First-principles data

Q: What does RPBE//rev-vdW-DF2 give for the reaction Ru(acac)3* + H* → Ru(acac)2* + Hacac* on Ru(0001) (Hacac: acetylacetone (enol), acac: acetylacetonate) (remark: an adsorbed state has a lower form, perhaps behind a barrier; only an estimate, as no saddle converged)?
A: The activation energy E<sub>a</sub> (reference: reactants adsorbed separately) is 0.92 eV.

Q: What does r2SCAN+rVV10//rev-vdW-DF2 give for the reaction CH3C(O)NCH* + O* → CH3C(O)NC* + OH* on Cu(111) (remark: the same calculation in rev-vdW-DF2 missed its lab check)?
A: The activation energy E<sub>a</sub> (reference: reactants adsorbed separately) is 0.99 eV.

Task: estimate the optB88-vdW//rev-vdW-DF2 result for the W(CH<sub>3</sub>)<sub>2</sub>* + H* → W(CH<sub>3</sub>)* + CH<sub>4</sub>* step on the (110) surface of W (remark: the same calculation in rev-vdW-DF2 missed its lab check).
Answer: activation energy E<sub>a</sub> (reference: reactants adsorbed separately) 1.90 eV

Q: What does r2SCAN+rVV10//rev-vdW-DF2 give for SiCl* + H* → HCl* + Si* on an Si-terminated tetragonal-phase MoSi<sub>2</sub>(112) slab (remark: the same calculation in rev-vdW-DF2 missed its lab check; the surface itself rearranges)?
A: The activation energy E<sub>a</sub> (reference: reactants adsorbed separately) is 1.80 eV.

Q: What does optB88-vdW//rev-vdW-DF2 give for the Rh(CH<sub>2</sub>CHCH<sub>2</sub>)(CO)<sub>2</sub>* + O* → Rh(CO)<sub>2</sub>* + CH<sub>2</sub>CH(CH<sub>2</sub>)O* step on the (211) surface of Rh (remark: the same calculation in rev-vdW-DF2 missed its lab check; a lower path, on which other bonds change too, may exist)?
A: The activation energy E<sub>a</sub> (reference: reactants adsorbed separately) is 2.32 eV.

Task: estimate the rev-vdW-DF2 result for the reaction NH3* + I* → NH2* + HI* on Mo(321) (remark: this method missed its lab check).
Answer: activation energy E<sub>a</sub> (reference: reactants adsorbed separately) 1.50 eV

Q: What does r2SCAN+rVV10//rev-vdW-DF2 give for the reaction Ir(EtCp)(cod)* + O* → Ir(cod)* + cyclo[C(CH2CH3)(O)CHCHCHCH]* on Ir(111) (cod: 1,5-cyclooctadiene) (remark: the same calculation in rev-vdW-DF2 missed its lab check; DFT didn't follow the whole path)?
A: The activation energy E<sub>a</sub> (reference: reactants adsorbed separately) is 0.43 eV.

Task: estimate the r2SCAN+rVV10//rev-vdW-DF2 result for I* + H<sub>2</sub>O* → OH* + HI* on Si-terminated NbSi<sub>2</sub>(10-12) (remark: the same calculation in rev-vdW-DF2 missed its lab check).
Answer: activation energy E<sub>a</sub> (reference: reactants adsorbed separately) 0.79 eV

Task: estimate the optB88-vdW//rev-vdW-DF2 result for the reaction 2 NH2* → NH3* + NH* on N/Ti-terminated TiN(100) (remark: the same calculation in rev-vdW-DF2 missed its lab check; the top lies below the separated reactants or products).
Answer: activation energy E<sub>a</sub> (reference: reactants adsorbed separately) 0.40 eV

Q: What does r2SCAN+rVV10//rev-vdW-DF2 give for the reaction TiH(N(CH3)2)2Cl* + H* → Ti(N(CH3)2)2Cl* + H2* on Al-terminated Al3Ti(110) (remark: the same calculation in rev-vdW-DF2 missed its lab check; the saddle is only one stage's, and another may be higher; DFT didn't follow the whole path)?
A: The activation energy E<sub>a</sub> (reference: reactants adsorbed separately) is 0.82 eV.

Task: estimate the optB88-vdW//rev-vdW-DF2 result for the AlH(CH<sub>3</sub>)<sub>2</sub>I* + ScI<sub>2</sub>* → AlH(CH<sub>3</sub>)I* + Sc(CH<sub>3</sub>)I<sub>2</sub>* step on the (111) surface of Al<sub>3</sub>Sc with mixed Al/Sc termination (remark: the same calculation in rev-vdW-DF2 missed its lab check; close to its periodic image, so may depend on the cell's size; only an estimate, as no saddle converged).
Answer: activation energy E<sub>a</sub> (reference: reactants adsorbed separately) 0.25 eV

Q: What does r2SCAN+rVV10//rev-vdW-DF2 give for the reaction SiF* + H* → HF* + Si* on Si/Ti-terminated C54-TiSi2(131) (axes a < b < c) (remark: the same calculation in rev-vdW-DF2 missed its lab check; only an estimate, as no saddle converged)?
A: The activation energy E<sub>a</sub> (reference: reactants adsorbed separately) is 0.74 eV.

Q: What does rev-vdW-DF2 give for the reaction acac* + H2O* → Hacac* + OH* on Pt(111) (Hacac: acetylacetone (enol), acac: acetylacetonate) (remark: this method missed its lab check; the top lies below the separated reactants or products)?
A: The activation energy E<sub>a</sub> (reference: reactants adsorbed separately) is 0.23 eV.

Task: estimate the rev-vdW-DF2 result for the conversion of adsorbed AlH(CH<sub>3</sub>)<sub>2</sub> and adsorbed CuI into adsorbed AlH(CH<sub>3</sub>)<sub>2</sub>I and adsorbed Cu on Al-terminated θ-CuAl<sub>2</sub>(001) (remark: this method missed its lab check; the surface itself rearranges).
Answer: activation energy E<sub>a</sub> (reference: reactants adsorbed separately) 0.63 eV

Q: What does r2SCAN+rVV10//rev-vdW-DF2 give for the reaction TiBr4* + H* → TiBr3* + HBr* on Si-terminated TiSi(210) (axes b < c < a) (remark: the same calculation in rev-vdW-DF2 missed its lab check; the barrier may be too low, as DFT didn't follow the whole path)?
A: The activation energy E<sub>a</sub> (reference: reactants adsorbed separately) is 1.77 eV.

Task: estimate the r2SCAN+rVV10//rev-vdW-DF2 result for AlH<sub>3</sub>Br* + TiBr<sub>3</sub>* -> TiHBr<sub>3</sub>* + AlH<sub>2</sub>Br* on γ-TiAl(110) with Al termination (remark: the same calculation in rev-vdW-DF2 missed its lab check; a bond is so stretched that an adsorbate may be little more than its pieces; the energy of spin polarization is rev-vdW-DF2's; the slab's lower magnetic state isn't used; further bonds break past the saddle).
Answer: activation energy E<sub>a</sub> (reference: reactants adsorbed separately) 0.10 eV

Task: estimate the rev-vdW-DF2 result for the reaction H2O* + I* → HI* + OH* on Co/Si-terminated CoSi(100) (remark: this method missed its lab check).
Answer: activation energy E<sub>a</sub> (reference: reactants adsorbed separately) 0.71 eV

Task: estimate the optB88-vdW//rev-vdW-DF2 result for the reaction CH3N(C)CH2CHCH2* + O* → CH3N(C)CH2CCH2* + OH* on Ni(111) (remark: the same calculation in rev-vdW-DF2 missed its lab check).
Answer: activation energy E<sub>a</sub> (reference: reactants adsorbed separately) 1.43 eV

Q: What does rev-vdW-DF2 give for the RhCl(PF3)2 + AlI3 → Rh(PF3)2 + AlClI3 reaction with all species adsorbed on Al/Rh-terminated RhAl(110) (remark: this method missed its lab check; only an estimate, as no saddle converged; further bonds break past the saddle)?
A: The activation energy E<sub>a</sub> (reference: reactants adsorbed separately) is 0.33 eV.

Q: What does rev-vdW-DF2 give for the reaction WOCl<sub>4</sub>* + SiH<sub>3</sub>* → WOCl<sub>3</sub>* + SiH<sub>3</sub>Cl* on the Si-terminated tetragonal WSi<sub>2</sub>(112) surface (remark: this method missed its lab check; further bonds break past the saddle)?
A: The activation energy E<sub>a</sub> (reference: reactants adsorbed separately) is 1.14 eV.

Q: What does r2SCAN+rVV10//rev-vdW-DF2 give for the reaction Ru(EtCp)2* + H* → Ru(EtCp)* + EtCpH* on Ru/Si-terminated CsCl-type RuSi(110) (EtCpH: 1-ethylcyclopentadiene) (remark: the same calculation in rev-vdW-DF2 missed its lab check; the path may rise further; only an estimate, as no saddle converged)?
A: The activation energy E<sub>a</sub> (reference: reactants adsorbed separately) is 0.58 eV.